| formula | space group | theory | remark | result |
|---|---|---|---|---|
| Ba3LaAu4 | Pm | DFT (r2SCAN) | - | electric field gradient (EFG) V<sub>zz</sub> at lanthanum nuclei 7.35 ×10²¹ V/m²; lanthanum electric field gradient (EFG) asymmetry parameter 0.24; magnitude of C<sub>Q</sub>(La) 36.6 MHz; highest nuclear quadrupole resonance frequency of lanthanum 7.80 MHz |
| Nb<sub>3</sub>PdAu | I4mm, tetragonal | DFT (r2SCAN) | - | reflectance at a wavelength of 450 nm 56 %; reflectance at a wavelength of 550 nm 58 %; reflectance at a wavelength of 633 nm 57 %; reflectance at a wavelength of 650 nm 58 % |
| MgAlF<sub>5</sub> | C2/c, monoclinic | DFT (r2SCAN) | - | aluminum 3p occupation number per atom 0.5; aluminum 3p band centre (filled states only, valence band top at zero) -3.58 eV; fluorine 2p occupation number per atom 5.7; fluorine 2p band centre (filled states only, valence band top at zero) -2.11 eV |
| ordered Zr<sub>2</sub>BiAs<sub>0.5</sub>P<sub>0.5</sub> | P-3m1, trigonal | DFT (r2SCAN) | - | bare intraband plasma frequency ħω_p 2.26 eV; smallest principal Drude plasma energy ħω_p 1.96 eV; lowest plasmon energy 17.44 eV; solar-weighted absorptance of an optically thick sample 48 %; daylight transmittance of a 10 nm film 26 %; hyperbolic window width 0.00 eV |
| Rb<sub>2</sub>Cu<sub>2</sub>AuBr<sub>6</sub> | C2/m, monoclinic | r2SCAN+rVV10 | - | rubidium 4p occupation number per atom 6.0; centroid of the occupied Rb 4p PDOS (E<sub>F</sub> = 0) -10.86 eV; copper 3d occupation number per atom 9.7; centroid of the occupied Cu 3d PDOS (E<sub>F</sub> = 0) -1.63 eV; gold 5d occupation number per atom 9.6; centroid of the occupied Au 5d PDOS (E<sub>F</sub> = 0) -3.67 eV |
| C15 HfW<sub>2</sub> | Fd-3m, cubic | DFT (r2SCAN) | - | reflectance at a wavelength of 450 nm 63 %; reflectance at a wavelength of 550 nm 58 %; reflectance at a wavelength of 633 nm 59 %; reflectance at a wavelength of 650 nm 59 % |
| Y<sub>3</sub>Rh<sub>7</sub>As<sub>4</sub> | C2/m, monoclinic | DFT (r2SCAN) | metallic, and in good metals electrons carry most of the heat | B/G 2.22; longitudinal sound velocity 5.36 km/s; shear wave velocity 2.84 km/s; mean acoustic wave velocity 3.18 km/s; T<sub>Debye</sub> 369 K; minimum lattice contribution to the thermal conductivity 0.94 W m⁻¹ K⁻¹ |
| Cs3Zr7BCl20 | R-3c | r2SCAN + SOC | - | bandgap (r2SCAN, SOC included) 1.41 eV |
| YSc2P3 | Immm | DFT (r2SCAN) | - | average QTAIM charge of Y 1.82 e; average QTAIM charge of Sc 1.73 e; average QTAIM charge of P -1.76 e |
| MnFeCo<sub>2</sub> | Imm2, orthorhombic | DFT (r2SCAN) | - | saturation magnetisation μ_0M_s 2.43 T; spin polarization of the density of states at the Fermi level -33 % |
| Y<sub>2</sub>Pd<sub>2</sub>Zn<sub>15</sub> | R-3m, rhombohedral | DFT (r2SCAN) | - | shortest Zn–Zn bond length 2.53 Å; Pd–Zn nearest-neighbor distance 2.67 Å; Y–Pd nearest-neighbor distance 2.95 Å |
| Mg<sub>6</sub>In<sub>5</sub>Ga | Cmmm, orthorhombic | DFT (r2SCAN) | - | CIELAB lightness L* 93; a* -3; CIELAB yellow-blue coordinate b* 0.00; CIELAB chroma C* 3 |
| Ac2PH2Cl | P-3m1 | DFT (r2SCAN) | - | convex hull distance ΔE<sub>hull</sub> 0.0 meV/atom; cohesive energy 4.28 eV per atom; mass per unit volume 6.77 g/cm³; SOC-corrected formation energy -1.539 eV per atom |
| YBi<sub>3</sub>Mo<sub>2</sub>O<sub>12</sub> | C2/c, monoclinic | DFT (r2SCAN) | - | m<sub>h</sub> at 2° to the (001) plane normal 2.3 m₀; hole mass 2° off the a-axis 4.1 m₀; effective hole mass parallel to b 22 m₀ |
| C10H14N3NaO5S | P-1 | r2SCAN+rVV10 | - | C–S nearest-neighbor distance 1.70 Å; Na–O nearest-neighbor distance 2.33 Å |
| Y<sub>4</sub>As<sub>2</sub>PSe | P2/m, monoclinic | DFT (r2SCAN) | - | ⟨V<sub>Bader</sub>⟩(Y) 15.5 Å^3; ⟨V<sub>Bader</sub>⟩(As) 33.1 Å^3; ⟨V<sub>Bader</sub>⟩(P) 32.1 Å^3; ⟨V<sub>Bader</sub>⟩(Se) 31.8 Å^3 |